Computed values

Ba2Pd4AgGe3 in P-4m2 by r2SCAN meta-GGA → nearest neighbours (Pd–Ge) 2.55 Å, nearest neighbours (Pd–Ag) 2.70 Å, nearest neighbours (Ba–Pd) 3.39 Å
K₅NpF₉ in Cmc2₁, #36 by r²SCAN+U → nearest neighbours (Np–F) 2.23 Å, nearest neighbours (K–F) 2.58 Å
PbB2Br8 in C2/c by r²SCAN+rVV10 → nearest neighbours (B–Br) 1.95 Å, nearest neighbours (Pb–Br) 3.07 Å
Ca2CeZrAs4 in P2/m by r2SCAN meta-GGA → nearest neighbours (Zr–As) 2.77 Å, nearest neighbours (Ce–As) 2.88 Å, nearest neighbours (Ca–As) 2.95 Å